Simulation summary

PrEuCuS3 (Pnma, No. 62)
functional: r2SCAN
max. spin moment in a sphere (excl. Pr-4f moments): 6.80 μB
altermagnetic stabilisation energy, min E_other − min EAM: -1.3 meV per magnetic atom